DFT results

According to transition-state theory on r2SCAN+rVV10 (no better than guessing on published processes), the initial uptake of MoCl5 after the inhibitor (dimethylamino)trimethylsilane (100 Pa; a layer with a one-molecule gap in each cell wherever it stays) on Cu2O(100) with 5.6 bridging OH per nm² (a model of copper's native oxide) versus amorphous SiO2 with 4.1 OH per nm² (precursor at 10 Pa) (remark: this method missed its lab check on sticking probabilities; first steps on ideal surfaces, not a film's selectivity; one patch of a glass that a learned potential made; the slab has a lower form; this approach missed its lab check on selectivity; uptake on oxidised Cu may be too high) has a decimal log of the ratio of uptake rates on oxidized Cu and on SiO₂ at 250 °C of 6.2.